Simulation summary

With r²SCAN, we obtain for TiTaMoCo in P4mm, no. 99 a cell volume per atom of 15 Å3/atom. Calculations on RaBrF in P4/nmm, no. 129 with r2SCAN+rVV10 yield a cell volume per atom of 27 Å3/atom. With r2SCAN+rVV10, we obtain for BaHgBr6 in P2/m a cell volume per atom of 36 Å3/atom. Calculations on Fe₃OF₅ in P2₁, no. 4 with r2SCAN+U yield a cell volume per atom of 12 Å3/atom. With r²SCAN, we obtain for Zn₂InGa₆ in P4/mmm, no. 123 a cell volume per atom of 18 Å3/atom. With r2SCAN+rVV10, we obtain for Cs₂PdSe₂ in Immm, no. 71 a cell volume per atom of 32 Å3/atom. With r²SCAN, we obtain for Ta₃MoFe₂ in P4/mmm, no. 123 a cell volume per atom of 15 Å3/atom. With r2SCAN+U, we obtain for Sr5MnFe4O10 in Fmmm a cell volume per atom of 14 Å3/atom. With r²SCAN, we obtain for NiCu₃ in I4/mmm, no. 139 a cell volume per atom of 11 Å3/atom. Calculations on Sr₂Zr₂Sb₂OF₂ in I4/mmm, no. 139 with r²SCAN yield a cell volume per atom of 22 Å3/atom. With r²SCAN, we obtain for Nb₂InC in R3̄m, no. 166 a cell volume per atom of 16 Å3/atom. Calculations on Mg₄IrZn in I4/mcm, no. 140 with r²SCAN yield a cell volume per atom of 19 Å3/atom.